| Compound | Theory | Result |
|---|---|---|
| P63/mmc Tl(0001) on P42/mnm TiO2(100) | r²SCAN+rVV10 | shortest distance across 2.55 Å; interface dipole -1.79 eV |
| bct In(101)/rhombohedral MoS₂(0001) | r²SCAN+rVV10 | shortest distance across 3.02 Å; interface dipole -0.766 eV |
| Cmc21 Ca3Ti2O7(110) on P3221 SiO2(10-10) | r²SCAN+rVV10 | shortest distance across 1.62 Å |
| L12-ordered CuAu₃(111)/tetragonal CdAs₂(110) | r²SCAN+rVV10 | shortest distance across 2.54 Å; interface dipole 1.26 eV |
| face-centered cubic Au(100)/tetragonal PbF₄(001) | r²SCAN+rVV10 | shortest distance across 2.30 Å; interface dipole -3.17 eV |
| L12-ordered CuAu₃(111)/hexagonal WSe₂(0001) | r²SCAN+rVV10 | shortest distance across 2.94 Å; interface dipole 0.782 eV |
| P63/m Nb3Se4(10-10) on P-31m CdAs2O6(10-10) | r²SCAN+rVV10 | shortest distance across 1.91 Å; interface dipole -2.69 eV |
| cubic LaB₆(111)/α-CaF₂(111) | r²SCAN+rVV10 | shortest distance across 2.45 Å; interface dipole 0.974 eV |
| Fm-3m Pt(100) on Cmc21 SrBi2Ta2O9(100) | r²SCAN+rVV10 | shortest distance across 2.01 Å; interface dipole -0.578 eV |
| face-centered cubic Pt(100)/orthorhombic CaSnO₃(010) | r²SCAN+rVV10 | shortest distance across 2.11 Å; interface dipole 0.685 eV |
| face-centered cubic Pt(100)/orthorhombic SrHfO₃(010) | r²SCAN+rVV10 | shortest distance across 2.08 Å; interface dipole 1.47 eV |
| orthorhombic CaZrO₃(100)/rhombohedral BiFeO₃(112̄0) | r²SCAN+rVV10 | shortest distance across 2.00 Å |
| cubic TiW(110) [bcc (110)]/B3 AlSb(110) | r²SCAN+rVV10 | shortest distance across 2.61 Å; interface dipole 0.516 eV |
| hexagonal Nb₂GaC(0001)/cubic GeTe(111) | r²SCAN+rVV10 | shortest distance across 2.69 Å; interface dipole 0.607 eV |
| tetragonal Mo₂B(001)/hexagonal MoSe₂(0001) | r²SCAN+rVV10 | shortest distance across 2.52 Å; interface dipole 0.361 eV |
| orthorhombic HfSi(001)/cubic C(110), lattice match 2 | r²SCAN+rVV10 | shortest distance across 1.90 Å |
| cubic LaCd(110)/monoclinic Bi₂In₄S₉(001) | r²SCAN+rVV10 | shortest distance across 2.54 Å; interface dipole -1.29 eV |
| face-centered cubic Al(110)/cubic ZnS(110) | r²SCAN+rVV10 | shortest distance across 2.31 Å; interface dipole -0.387 eV |
| Fm-3m TiN(100) on F-43m AlSb(100), fit 2 | r²SCAN+rVV10 | shortest distance across 1.91 Å; interface dipole -2.06 eV |
| pyrite CuS₂(100)/cubic Li₂Te(111) | r²SCAN+rVV10 | shortest distance across 2.45 Å; interface dipole 0.731 eV |
| orthorhombic ScGe₂(010)/hexagonal GaN(112̄0) | r²SCAN+rVV10 | shortest distance across 2.09 Å; interface dipole -1.21 eV |
| face-centered cubic Au(100)/InSe(0001) [P6̄m2] | r²SCAN+rVV10 | shortest distance across 2.77 Å; interface dipole 0.611 eV |
| Imm2 Cu2SnTe3(101) on P42/nmc ZrO2(101) | r²SCAN+rVV10 | shortest distance across 2.04 Å; interface dipole 0.146 eV |
| cubic HfN(100)/hexagonal GaN(101̄0) | r²SCAN+rVV10 | shortest distance across 2.09 Å; interface dipole -2.55 eV |
| face-centered cubic Au(100)/defect chalcopyrite ZnIn₂Se₄(100) | r²SCAN+rVV10 | shortest distance across 2.51 Å; interface dipole -0.435 eV |
| tetragonal Zr₂Si(001)/cubic KBr(100) | r²SCAN+rVV10 | shortest distance across 3.02 Å; interface dipole 2.97 eV |
| P-31m Ta2N(0001) on 4H SiC(10-10), fit 2 | r²SCAN+rVV10 | shortest distance across 2.11 Å; interface dipole 0.367 eV |
| face-centered cubic Au(111)/orthorhombic YF₃(010) | r²SCAN+rVV10 | shortest distance across 2.68 Å; interface dipole 0.403 eV |
| face-centered cubic Au(111)/monoclinic LuTaO₄(010) | r²SCAN+rVV10 | shortest distance across 2.70 Å; interface dipole 0.445 eV |
| face-centered cubic Au(111)/orthorhombic AlGaN₂(010) [wurtzite (10-10)] | r²SCAN+rVV10 | shortest distance across 2.18 Å; interface dipole 0.540 eV |
| Fm-3m PbSe(100) on Ia-3 In2O3(100) | r²SCAN+rVV10 | shortest distance across 2.23 Å |
| P-3m1 SiTe2(0001) on Fm-3m Li2Te(111) | r²SCAN+rVV10 | shortest distance across 2.95 Å; interface dipole 0.557 eV |